HSE06 (relaxed in HSE06) gives fluorine incorporated in place of oxygen in an amorphous InGaZnO₄ network quenched at 3 kelvin per picosecond (n-type limit (EF at the CBM), references ½F₂ and ½O₂) (remark: a learned potential made the glass; not checked against measurements; some sites trap no further electrons) a standard deviation of the site-dependent formation energy for the charge state q = +1 of 0.41 eV. rev-vdW-DF2//r2SCAN+rVV10 predicts that initially bare Al(110), after adsorbing 13.3 F per nm² (0.90 nm² cell) (remark: a rebuilt layer, which a real surface needn't reach; r2SCAN+rVV10 missed its lab check on level shifts) has a work function (WF) of 5.08 eV and a change in work function from the unmodified surface of 0.82 eV. HSE06 ΔSCF on r2SCAN+rVV10 geometries predicts that an O atom (in a molecule with no bond to the surface; bonded to H and C; donating an H bond to O) of intact adsorbed CF3COOH on α-cristobalite SiO₂(101) surface with 4.9 single silanol groups per nm² (coverage = 0.61/nm2) (remark: its lab check passed, but had no case like this) has an O 1s binding energy (referenced to the vacuum level of the adsorbate-free surface, calibrated to one measured line) of 540.17 eV and a ΔBE(O 1s) vs. the substrate peak of 2.21 eV. dielectric-dependent range-separated hybrid r2SCAN predicts that O_S defect in a free-standing 1T-HfS₂ monolayer has a thermodynamically stable charge state with the Fermi level at mid-gap of 0.00 e and an only thermodynamically stable charge state of 0.00 e. B2GP-PLYP-D3(BJ)//ωB97X-D3(BJ) predicts that the gas-phase dissociative electron attachment e⁻ + IrCp(CO)(N2) → IrCp(CO)⁻ + N2 (remark: not checked against measurements) has a 0 K thermochemical threshold energy of -0.17 eV. r2SCAN+rVV10 predicts that the reaction O-H* + MoO2Br2 → O-MoO2Br* + HBr on amorphous MoO3 with 4.1 OH per nm² (a model of molybdenum's native oxide) (1.46 nm² cell) (remark: not checked against measurements; one patch of a glass that a learned potential made) has an overall reaction energy, separated reactants to separated products of 0.08 eV. LC-ωPBE-D3(BJ)/SMD//B3LYP-D4 predicts that the oxidation of the Ge–H bond in Ge(OH)₃-H by peracetic acid in aqueous solution (explicit solvation by 3 extra waters, 1 molar etchant, oxidation in more than one elementary step) (remark: this method missed its lab check) has a ΔGRC relative to isolated reactants (T = 25 °C) of 23.2 kJ/mol, a first transition-state Gibbs energy referenced to infinitely separated reactants (germanium–oxygen bond formation and 2 hydrogen transfers, 25 °C) of 68.1 kJ/mol, a ΔG of the adduct intermediate with respect to the separate reactants at 25 °C of 52.2 kJ/mol, a G_rel of TS2 (H–O formation, Ge–H and O–O scission, 25 °C, zero at isolated reactants) of 155.6 kJ/mol and a relative Gibbs energy of the post-reaction complex (25 °C, separated reactants as zero) of -365.4 kJ/mol. rev-vdW-DF2 gives the reaction Ta(N(CH3)2)2* + H* → Ta(N(CH3)2)* + HN(CH3)2* on Si-terminated TaSi2(10-12) a Ta-N bond length in the transition state (breaking bond) of 3.64 Å, a d(N–H) at the transition state for the incipient bond of 1.59 Å, a modulus of the imaginary harmonic frequency of the transition structure on a rigid slab of 828 cm^-1, a transition-state net Bader charge of the adsorbate of -0.13 e and a ZPVE correction to the forward barrier height of -0.08 eV. ωB97M-V//ωB97X-D3(BJ) gives H atom loss from gas-phase SeH(CF₃)⁻ to give Se(CF₃)⁻ (remark: not checked against measurements) a 0 K dissociation energy of 0.53 eV. DFT-r2SCAN gives an added fluorine atom in amorphous Ti₄₂Si₈N₅₀ (before zero-point correction, for one supercell, atom in its lowest-energy position 2.10 Å, 2.17 Å, 2.17 Å and 2.46 Å from four nearby Ti atoms) (remark: not checked against measurements; a most stable site has a host atom moved to another place, and a lower one may have been missed; a learned potential made the glass) a solution energy E_sol at the lowest-energy site (per atom, referenced to F₂ gas) of -4.38 eV. HSE06 + Boltzmann transport with a constant relaxation time predicts that La₂InSi₂ in Pbam (r2SCAN-optimized geometry with lattice parameters c < a < b) (remark: the same calculation in r2SCAN missed its lab check on Hall coefficients for a constant mean free path; a component's sign depends on the scattering that is assumed; so anisotropic that a polycrystal's value can lie far from the mean) has an ordinary low-field Hall coefficient RH for B ∥ a at 295 K (negative for electrons) of -3.20 ×10⁻¹⁰ m³/C, a normal Hall coefficient at 295 K (low field along b, negative for n-type conduction) of 3.15 ×10⁻¹⁰ m³/C, an ordinary Hall resistivity per unit field ρH/B at 295 K for weak B along c (negative for electron-like conduction) of 26.0 ×10⁻¹⁰ m³/C and an orientationally averaged weak-field ordinary Hall coefficient at 295 K of 8.64 ×10⁻¹⁰ m³/C. RPBE + Boltzmann transport gives Li₂RhAl in F-43m (remark: the same calculation in r2SCAN missed its lab check) a resistivity due to electron-phonon scattering at 295 K of 7.61 μΩ cm, a resistivity due to electron-phonon scattering at 373 K of 9.98 μΩ cm and a resistivity due to electron-phonon scattering at 673 K of 18.9 μΩ cm. DFT-PBEsol predicts that Mg,O-codoped wurtzite GaN with 2.08% of the cation sites occupied by Mg and 2.08% of the anion sites by O (zero external stress, single Ga₄₇MgN₄₇O SQS cell, concerted ferroelectric switching via layered hexagonal geometry) (remark: the same calculation in r2SCAN+rVV10 missed its lab check; real films switch at far lower fields) has an intrinsic coercive field from max. dE/dP along the path, forward switching of 38.5 MV/cm and an Ec,int from the path's maximum slope, backward direction of 38.7 MV/cm. DFT-r2SCAN gives B2 ScPd (remark: not checked against measurements) a squared free-carrier (Drude) plasma energy of 46.1 eV². optB88-vdW//PBE0-D3(BJ) gives the gas-phase reaction cyclo[C(CH3)CH2CH2CH2CH] → MeCpH + H2 (MeCpH: 1-methylcyclopentadiene) (remark: not checked against measurements) a ΔH_298K of reaction of 86.4 kJ/mol. r2SCAN on PBEsol geometries predicts that Al₃Hf (amorphous) (from a melt-quench simulation) (remark: a learned potential made the glass) has an approximate Al contribution to the projected density of states at the Fermi level of 26 % and an approximate Hf contribution to the projected density of states at the Fermi level of 74 %.